HSE06 predicts that monoclinic Cs2AsTe3 (P21/c, No. 14) has a calculated minimum direct band gap of 1.52 eV, a calculated Eg^SOC of 1.36 eV and a calculated SOC-corrected minimum direct gap of 1.46 eV.
r2SCAN+rVV10 predicts that orthorhombic CBTSe (Ama2, No. 40) has an average partial charge on barium by Bader partitioning of 1.47 e, an average partial charge on copper by Bader partitioning of 0.38 e, an average partial charge on tin by Bader partitioning of 1.22 e and an average partial charge on selenium by Bader partitioning of -0.86 e.
r²SCAN predicts that Hf2Pt3 (Cmcm) has a g(EF) of 0.43 per eV per atom.
r2SCAN+SOC gives monoclinic YCuMgSe3 (P21/m, No. 11) a hole-band spin splitting of 0.00 meV, a VB spin-splitting coefficient α of 0.00 eV Å, a spin splitting of the conduction band of 0.00 meV and a conduction-band spin-splitting coefficient α of 0.00 eV Å.
r²SCAN gives MgCuAgGa (F-43m) a reflectivity at 450 nm of 65 %, a reflectivity at 550 nm of 61 %, a reflectivity at 633 nm of 52 % and a reflectivity at 650 nm of 49 %.
r²SCAN predicts that cubic Au2PdIn (F-43m, No. 216) has a 5p orbital population per In atom (occupied states) of 2.3 and an occupied In 5p band center relative to the Fermi level of -3.92 eV.
r2SCAN+rVV10 predicts that tetragonal ordered Rb0.5K0.5Cu2P (I-4m2, No. 119) has a nearest-neighbour Cu–P distance of 2.18 Å, a nearest-neighbour K–Cu distance of 3.39 Å and a nearest-neighbour Rb–Cu distance of 3.41 Å.
r²SCAN gives LaRhPtGa2 (P4/nmm) a C11 of 181 GPa, a C12 of 104 GPa, a C13 of 103 GPa, a C33 of 178 GPa, a C44 of 35.1 GPa and a C66 of 32.5 GPa.